First-principles data

According to r2SCAN+D3(BJ)-ATM, HfZrGe2O8 in Cm has a hole effective mass m_h* harmonically averaged over directions of 2.850 m₀.